Computed values

Formula, Space group, Case, Method, Remark, Surface energy σ [J/m2], lab value
(100) AlCo4Zr surface, F-43m, -, DFT-r2SCAN, -, 2.28, -
(11-23) VTiO3 surface, R3c, -, DFT-r2SCAN, -, 1.63, -
(010) Mg2Na3SbS6 surface, C2/m, -, DFT-r2SCAN, -, 0.51, -
(2-1-12) Al7Mg2 surface, P-31m, -, DFT-PBEsol, -, 0.93, -
(001) InPrO3 perovskite surface, -, -, r2SCAN+rVV10, -, 1.54, -
(331) Pt2MgSc3 surface, Fd-3m, -, DFT-r2SCAN, -, 1.38, -
(001) TiZn3Hg8Te12 surface, P1, -, r2SCAN+rVV10, -, 0.33, -
La2GdO3, P-3m1, (10-13) surface, r2SCAN+rVV10, -, 1.24, -
(01-12) Au2Ag3Mg surface, R32, -, DFT-r2SCAN, -, 1.08, -
BaCaSn, Pnma, (101) surface, DFT-r2SCAN, -, 0.57, -
(331) ZnIrNb surface, F-43m, -, DFT-r2SCAN, -, 1.18, -
GeSe2, Fdd2, (101) surface, DFT-r2SCAN, -, 0.23, -
Gd3GaO, Pm-3m, (100) surface, r2SCAN+rVV10, -, 1.18, -
(001) Ca3Cs4F10 surface, I4/mmm, -, DFT-r2SCAN, -, 0.16, -
(112) V2Ni2PbO8 surface, I4_1cd, -, r2SCAN+U, -, 0.87, -
LiNdTiO4, P4/nmm, (101) surface, DFT-r2SCAN, -, 1.10, -
(210) CdHo surface, Pm-3m, -, DFT-r2SCAN, -, 1.26, -
(013) Ga3GeCN3 surface, Pm, -, DFT-r2SCAN, -, 2.05, -
Hf15ReO32, P1, (100) surface, DFT-r2SCAN, perhaps lowered by a distortion, 1.93, -
(110) Al2Co3Fe surface, P4/mmm, -, DFT-r2SCAN, -, 2.36, -
(101) tetragonal Ho2Ge2O7 surface, -, -, DFT-r2SCAN, -, 1.39, -
(111) Ag surface, -, -, DFT-r2SCAN, -, 0.91, Ag (Fm-3m): mean surface energy = 1.12 J/m² (solid at melting point)
(130) TiGeSi surface, C2/c, -, DFT-r2SCAN, -, 1.52, -
Gd2MoO6, C2/c, (241) surface, r2SCAN+rVV10, -, 1.20, -
(110) MnMoZr surface, Imma, -, DFT-r2SCAN, -, 2.43, -
(111) Fe6SiB2 surface, Immm, -, DFT-r2SCAN, -, 2.12, -
(001) ZnNi2Ra surface, Pmma, no spin, DFT-r2SCAN, -, 0.24, -
(110) Al6Sr4O12S surface, I-43m, -, DFT-r2SCAN, -, 1.27, -
(100) K3NdP2O8 surface, P2_1/m, -, DFT-r2SCAN, -, 0.42, -
(102) W3Ta5 surface, P4/mmm, -, r2SCAN+rVV10, -, 3.55, -
(001) Sn2In2CuAgS8 surface, Imm2, -, r2SCAN+rVV10, -, 0.57, -
Co2TiSn, P4/mmm, (111) surface, DFT-r2SCAN, -, 1.62, -